Calculated properties

| Crystal | System | Theory | Remark | Result |
|---|---|---|---|---|
| a free-standing (001) film of 6 cation layers cut from tetragonal (P42/nmc) HfO2 | indexed on a 3.6 × 3.6 × 5.2 Å cell, with 4 H2O taken up on each face per 25 Å² cell | r2SCAN+rVV10 | this method missed its lab check; the bare film is only metastable; it may have no barrier to the lower form; only metastable | energy change from the bare film (per H2O taken up, negative if favorable) -1.060 eV |
| a free-standing (001) film of 6 cation layers cut from polar orthorhombic (Pca21) ZrO2 | polar axis c, with 1 × (O added as a peroxide) on each face per 27 Å² cell, faces named by its polarization as cut | LDA on r2SCAN+rVV10 geometries | not checked against measurements; the film left that phase as it relaxed, and what it became depends on the search; rough, as the bare film leaves this phase | energy change from the bare film (per O added as a peroxide, taking up O2, negative if favorable) -0.340 eV |
| T-phase (P42/nmc) Hf0.5Zr0.5O2 (110) film with 6 layers of metal ions and vacuum on both sides | 3.6 x 3.6 x 5.2 Å reference cell for hkl, interleaved Hf and Zr planes, top and bottom surfaces each with 3 H2O adsorbed per 26 Å² cell | PBEsol on r2SCAN+rVV10 geometries | the same calculation in r2SCAN+rVV10 missed its lab check; the bare film is only metastable | energy change from the bare film (per H2O taken up, negative if favorable) -1.374 eV |
| isolated Al2O3(001) slab of 6 cation layers built from the θ phase (C2/m) | 2×1 slab with HF adsorbed on both sides, 3 per 34 Å² on each, indexed to a 11.8 × 2.9 × 5.6 Å cell | PBEsol on r2SCAN+rVV10 geometries | not checked against measurements | energy change from the bare film (per HF taken up, negative if favorable) -2.091 eV |